Computed values

Task: estimate the DD-RSH-CAM result for Mn on Sb's site in stibnite Sb2S3 (Pnma) (on the 4c site with 5 S neighbours at a mean 2.70 Å) (remark: this charge state isn't settled).
Answer: distance from the Mn atom to its nearest neighbour, S (charge +1) 2.54 Å, displacement of the Mn atom from the lattice site (charge +1) 0.25 Å, distance from the Mn atom to its nearest neighbour, S (charge -1) 2.49 Å, displacement of the Mn atom from the lattice site (charge -1) 0.29 Å, distance from the Mn atom to its nearest neighbour, S (charge -3) 2.48 Å and displacement of the Mn atom from the lattice site (charge -3) 0.10 Å